Simulation summary

At the r²SCAN+rVV10 level, Cs2MnAlTe4 (Fddd) shows an atomic volume of 38 Å^3/atom.